## Ga6GdNa (P4/mmm), -4.5% biaxial strain in the (110) plane, other dimensions held
CHGNet 0.3.0 (machine-learned potential) results
strain energy per atom: 24.86 meV/atom
average in-plane stress (σxx + σyy)/2 (tensile > 0): -5.580 GPa

## PbSn (R-3m), +3% biaxial strain in the (10-10) plane, other dimensions held
MACE-MPA-0 (machine-learned potential) results
strain energy per atom: 14.67 meV/atom
average in-plane stress (σxx + σyy)/2 (tensile > 0): 2.439 GPa

## SiC3 (R3m), -0.75% biaxial strain in the (0001) plane
MEAM (force field) results
strain energy per atom: 1.682 meV/atom
average in-plane stress (σxx + σyy)/2 (tensile > 0): -5.063 GPa

## F2Ge2O (C2/m), -0.5% biaxial strain in the (001) plane
r2SCAN+rVV10 results
strain energy per atom: 0.298 meV/atom
average in-plane stress (σxx + σyy)/2 (tensile > 0): -0.175 GPa

## GaInN2 (P3m1), -3% biaxial strain in the (11-20) plane
PBE results
strain energy per atom: 21.40 meV/atom
average in-plane stress (σxx + σyy)/2 (tensile > 0): -8.066 GPa

## rutile O2Ti, +1.5% biaxial strain in the (001) plane, other dimensions held
r²SCAN results
strain energy per atom: 6.265 meV/atom
average in-plane stress (σxx + σyy)/2 (tensile > 0): 6.671 GPa

## Hg4MgSeTe4 (I-4), -1.5% uniaxial strain along [110]
PBE results
strain energy per atom: 0.631 meV/atom
uniaxial stress (+ tensile, − compressive): -0.392 GPa

## Co2Fe3 (Fmmm), +2.25% biaxial strain in the (001) plane, other dimensions held
EAM (force field) results
strain energy per atom: 14.51 meV/atom
average in-plane stress (σxx + σyy)/2 (tensile > 0): 8.512 GPa

## As3GaIn3Sb (Pm), -2.25% biaxial strain in the (001) plane, other dimensions held
PBE results
strain energy per atom: 11.13 meV/atom
average in-plane stress (σxx + σyy)/2 (tensile > 0): -2.768 GPa

## Ga2Se3TeTl2 (P3m1), -1.2% uniaxial strain along [11-20]
PBE+D3(BJ) results
strain energy per atom: 0.476 meV/atom
uniaxial stress (+ tensile, − compressive): -0.412 GPa

## Ti8C5 (R-3m), +1.5% uniaxial strain along [0001]
GFN1-xTB (tight binding) results
strain energy per atom: 2.127 meV/atom
uniaxial stress (+ tensile, − compressive): 3.727 GPa

## Ag4In (P-6m2), +3.6% biaxial strain in the (0001) plane, other dimensions held
SevenNet-l3i5 (machine-learned potential) results
strain energy per atom: 20.59 meV/atom
average in-plane stress (σxx + σyy)/2 (tensile > 0): 4.146 GPa